DFT results

| Crystal | Space group | Theory | Remark | Formation energy [eV per atom] |
|---|---|---|---|---|
| monoclinic ScBr2I | C2/m | LDA | doubtful: it includes the strain energy of another functional's geometry | -1.92 |
| tetragonal Hf4RuN4 | I4/m | MACE-MPA-0 (machine-learned potential) | - | -1.40 |
| orthorhombic La3Pd4Si4 | Immm | PBEsol | - | -0.97 |
| monoclinic CoPd3In2 | Cm | PBEsol | - | -0.23 |
| orthorhombic La2ZrSn2 | Immm | r²SCAN | - | -0.67 |
| tetragonal Ta5Se4 | I4/m | AM05 | doubtful: it includes the strain energy of another functional's geometry | -0.53 |
| monoclinic GaAl6NP6 | Cm | PBEsol | - | -0.59 |
| tetragonal zinc tin antimonide | I-42d | SCAN+rVV10 | doubtful: it includes the strain energy of another functional's geometry | -0.02 |
| LiAg4Zn4 | I4/mmm | MACE-MPA-0 (machine-learned potential) | - | -0.10 |
| monoclinic ordered Hf1.5Ti0.5O | C2/m | r²SCAN | - | -1.88 |
| orthorhombic Lu3Se2S | Immm | PBEsol | - | -1.72 |
| hexagonal Ti4ZrC2Se | P-6m2 | PET-MAD-S 1.6 (machine-learned potential) | - | -0.87 |